First-principles data

According to PBE+D3(BJ), SbI3Cl2F6 [P-1, no. 2] has a mean nearest-neighbor distance dNN(F) of 1.960 Å.